{"formula": "SbI3Cl8", "sg": "P-1", "case": "selenium substituting for chlorine (Se_Cl) (site 2 of 4), 1 in 24", "xc": "r2SCAN+D3(BJ)-ATM", "net spin moment of the cell [μB]": 1, "largest spin moment on one atom [μB]": 0.417}